Calculated properties

YPt3B (space group P4mm, tetragonal)
functional: DFT (PBEsol)
atomic volume: 15.5 Å3/atom

Hf3NbN4 (space group P-6m2, hexagonal)
functional: r2SCAN-L
atomic volume: 11.4 Å3/atom